Calculated properties

## monoclinic ordered In₀.₆Al₀.₄P₀.₂Sb₀.₈ [C2]
sX-LDA results
calculated direct band gap: 0.664 eV
median energy of optical excitations: 3.306 eV